Simulation summary

## elementary step B2* → 2B* on the Ru(10-15) surface
rev-vdW-DF2 results
remark: not checked against measurements
ΔE_rxn (species adsorbed separately): -0.84 eV